Within PBEsol, monoclinic Ba-Zn-In compound BaZnIn [No. 12] is found to have an intrinsic resistivity at 300 K of 88.8 μΩ·cm. Rb2KTlBr4 [P2/m] was studied in N12, where its elastic Debye temperature θ$_{D}$ equals 130.2 K.